{"compound": "TiMo₂Pt", "space_group": "P4₂/mmc", "system": "point defect v_Ti⁰, 32-site supercell, all Δμ = 0 relative to the elemental phases", "method": "r2SCAN meta-GGA", "ΔEf [eV]": 2.34}